{"formula": "PtCuZn3", "sg": "C2/c", "case": "gold dopant on a copper site, site fraction 1/6", "xc": "HSE", "substitutional energy [eV]": -0.10}
{"formula": "In4P2AsSb", "sg": "I-42m", "case": "sulfur dopant on an arsenic site, site fraction 1/4", "xc": "GGA-PBEsol", "substitutional energy [eV]": -0.13}
{"formula": "Ti2VFe", "sg": "P4/mmm", "case": "manganese dopant on a vanadium site, site fraction 1/8", "xc": "GGA-PBEsol", "substitutional energy [eV]": -0.88}
{"formula": "beta-W-type Nb3In", "case": "iridium dopant on an indium site, site fraction 1/8", "xc": "HSE", "remark": "doubtful", "substitutional energy [eV]": -1.99}
{"formula": "TiNi6Zn", "sg": "P4/mmm", "case": "copper dopant on a nickel site (site 2 of 2), site fraction 1/24", "xc": "PET-OMat-S (machine-learned potential)", "substitutional energy [eV]": 0.10}
{"formula": "ZrTiVN3", "sg": "P3m1", "case": "Ta substituting for Zr, 1 in 4", "xc": "r²SCAN", "remark": "doubtful: the cells may differ in a second way, such as a distortion that only some of them made, so their differences needn't come from the stated change", "substitutional energy [eV]": 1.41}
{"formula": "ScHfN2", "sg": "P63/mmc", "case": "C substituting for N, 1 in 16", "xc": "r²SCAN", "substitutional energy [eV]": 2.02}
{"formula": "In3Ga3As2Sb4", "sg": "Pmm2", "case": "germanium dopant on a gallium site (site 1 of 3), site fraction 1/6", "xc": "r2SCAN+D3(BJ)", "remark": "doubtful", "substitutional energy [eV]": 1.07}
{"formula": "MoP2", "sg": "Cmc2_1", "case": "aluminum dopant on a molybdenum site, site fraction 1/12", "xc": "HSE", "substitutional energy [eV]": 2.95}
{"formula": "AlB2-type HfB2", "sg": "P6/mmm", "case": "Ti substituting for Hf, 1 in 8", "xc": "LDA", "substitutional energy [eV]": 0.09}
{"formula": "W3Si5C8", "sg": "Pm", "case": "boron dopant on a carbon site (site 7 of 8), site fraction 1/16", "xc": "GGA-PBEsol", "substitutional energy [eV]": 0.65}
{"formula": "Cd7SSe2Te4", "sg": "Cm", "case": "manganese dopant on a cadmium site (site 4 of 7), site fraction 1/14", "xc": "PET-OMat-S (machine-learned potential)", "substitutional energy [eV]": 0.45}